formula; symmetry; case; method; remark; result
BSbO4; I4_1/amd, tetragonal; -; DFT (r2SCAN); doubtful: it includes the strain energy of another functional's geometry; E_form -1.9 eV atom⁻¹
AlRuLa2O6; P4/mmm, tetragonal; at 4 GPa; PET-OMat-S (machine-learned potential); -; atomic volume 12 Å³ per atom